formula; space group; functional; lattice constant a [Å]; c lattice constant [Å]; ρ_calc [g/cc]; mean distance to the closest neighbouring atom [Å]; smallest first-neighbour distance of tin [Å]; maximum first-shell bond length around tin [Å]
Pb3 S2 Se3 Sn2; R-3m, No. 166; PBE; 4.292; 52.60; 6.888; 3.015; 2.953; 3.031